Computed values

Task: estimate the GGA-PBE result for a Va_Mg⁰ center (site 2 of 2) in Mg₃ZnS₄ (#65) (32-atom supercell, elemental reference states) (remark: doubtful: it includes the strain energy of another functional's geometry).
Answer: formation energy 5.18 eV